First-principles data

## (100)-oriented orthorhombic ordered In0.5Al0.5N surface [Pna21]
DFT-r2SCAN results
surface energy: 1.85 J/m²